ordered La2AsTe0.5S0.5(110) (Imma), t_film = 6.1 Å / PET-OMAD-S (machine-learned potential) / surface formation energy 0.49 J/m^2
ordered Na0.5Li0.5O(11-20) (P63/mmc), t_film = 6.6 Å / HISS / EA 0.73 eV
Y2ScWHf3N8 (C2/m) / r²SCAN / average DOS within approximately ±0.4 eV of the Fermi level 0.295 states/eV per atom / Sc3WHf3N8–Y3WHf3N8 mixing energy (R-3m endmembers as reference) 15.51 meV atom⁻¹
HfTa2MoC3 (R3m) / GGA-PBEsol / mean atomic volume 12.1 Å³/atom
AgIn3P2Se2 (P-4m2), lead incorporated on the indium sublattice (Pb_In) (next to 4 P), sublattice concentration 1/12 / r²SCAN / substitution energy 1.60 eV
Hf2CSi (P63/mmc), gallium incorporated on the silicon sublattice (Ga_Si), sublattice concentration 1/8 / r²SCAN+D3(BJ)-ATM / average DOS within approximately ±0.4 eV of the Fermi level 0.325 states/eV per atom
ordered Cd0.8Zn0.2Se0.2Te0.8 (Cm), neutral tellurium vacancy defect (Vac_Te) (site 4 of 4), simulation box of 30 atoms / GW (G0W0 from r²SCAN) / computed max. energy gap near EF 1.465 eV / computed highest occupied to lowest unoccupied eigenvalue gap 1.465 eV
MgPt2Ga (Fmmm) / r²SCAN+rVV10 / average DOS within approximately ±0.4 eV of the Fermi level 0.223 states/eV per atom
Li2AgMnCl6 (P1), Se substituting for Cl (site 5 of 6), 16.7% Se / AM05+U (remark: doubtful: the moment doesn't fit the electron count, so bands are partly filled on this k-mesh) / net spin magnetization integrated over the cell 4.825 μ_B / maximum local spin moment 4.216 μ_B
LaAuZn2Si(100) (Imm2), t_film = 12.7 Å / HSE / average DOS within approximately ±0.2 eV of the Fermi level 0.370 states/eV per atom
Sr2GeO4 (Fddd), (010) surface, 7.8 Å film / HSE / mean NN distance 1.942 Å / film thickness measured between the outermost atomic centers 7.170 Å / minimum distance between any two atoms 1.747 Å
Ga4NAs3 (Amm2) / SG4 / average DOS within approximately ±0.4 eV of the Fermi level 0.142 states/eV per atom
Ni4Cu3Al(100) (I4/mmm), t_film = 3.6 Å / HSE12s (remark: doubtful: it includes the strain energy of another functional's geometry) / surface formation energy 1.79 J/m^2
LaZn4 (Cmcm) / HSE / computed electronic band gap 0.00 eV
In4GaNAs4 (I-4) / LDA (remark: doubtful: it includes the strain energy of another functional's geometry) / formation energy from the elements -0.19 eV per atom
La5AuSn2 (Pbam), antimony incorporated on the tin sublattice (Sb_Sn), sublattice concentration 1/8 / BEEF-vdW (remark: doubtful: it includes the strain energy of another functional's geometry) / substitution energy -0.76 eV
RaCa2As2(10-11) (P-3m1), t_film = 11.2 Å / HSE / surface formation energy 0.43 J/m^2
Rb2NaP (P63/mmc) / PBEsol+D3 (remark: doubtful: the gap is so narrow that the bands may be inverted) / hole conductivity effective mass (directional harmonic mean) 1.027 m_e
Zr2Co2Al (Immm), (010) surface, 15.6 Å film / OFR2 / workfunction 4.15 eV
La3Ni3Ge2 (Cmcm), (001) surface, 7.9 Å film / r²SCAN / surface formation energy 1.16 J/m^2
ordered BaSe0.5S1.5 (P1) / TASK / hole conductivity effective mass (directional harmonic mean) 1.241 m_e
Mg4Au5Al (P4/mmm), (101) surface, 12.7 Å film / r²SCAN / surface formation energy 1.14 J/m^2
RbLiSnCl6 (P312), (11-20) surface, 13.0 Å film / r²SCAN / surface formation energy 0.26 J/m^2
La4PdNi (P4/mcc), (101) surface, 9.5 Å film / WC / workfunction 2.09 eV